Computed values

Ag3SnF7 (Cm, No. 8), at 2 GPa; DD-PBE0; calculated band gap E_g: 4.08 eV
antifluorite Li2Te, -1.5% biaxial strain in the (001) plane; PBEsol; calculated band gap E_g: 2.26 eV
BaCuZn2Ga (Imm2), on the lattice of BaAgZn2Ga; HSE06; calculated band gap E_g: 0.00 eV
La5PdSn2 (I4/mmm); vdW-DF-C09; calculated band gap E_g: 0.00 eV
GeSi3 (P-4m2), at 3 GPa; revTPSS; calculated band gap E_g: 0.20 eV
SnGe4Si (Imm2, No. 44), at 1.5 GPa; GW (G₀W₀@r2SCAN); calculated band gap E_g: 0.74 eV
Na2TlBiI3Br3 (P1); vdW-DF-C09; calculated band gap E_g: 2.37 eV
MgLaCuZn (F-43m, No. 216); N12-SX; calculated band gap E_g: 0.00 eV